GW (G0W0 from r2SCAN) gives CsRbCaSi4 (P2_1/m) (start: r²SCAN) a computed band gap of 2.52 eV. r²SCAN predicts that Ni4PdPt (C2/m) has a computed band gap of 0.00 eV. DD-r2SCANH with spin-orbit coupling gives zinc-blende magnesium selenide a computed band gap of 4.51 eV. In experiments on MgSe (F-43m), the band gap is 4.05 eV (zinc blende, 300 K). HSE06 gives NaTl2LuF6 (C2/m) a computed band gap of 5.54 eV. PBE gives PuZr2Si2Sb2 (I4/mmm) a computed band gap of 0.00 eV. DD-r2SCANH with spin-orbit coupling gives Au3AsSe3 (R3c) a computed band gap of 1.66 eV. HSE06 gives ordered Sr0.8Ca0.2O (I4/m) a computed band gap of 4.88 eV. PBE0 gives Na2C2O4 (P-1) a computed band gap of 6.04 eV. HSE06 predicts that Th3Ni3Bi4 (I-43d) has a computed band gap of 1.00 eV. HSE06 gives NaCu3HfSe4 (P-43m) a computed band gap of 2.43 eV. r²SCAN predicts that lanthanum trialuminide (Pm-3m) has a computed band gap of 0.00 eV. r2SCAN+rVV10 predicts that Mn5Ge3O12 (R3) has a computed band gap of 1.21 eV.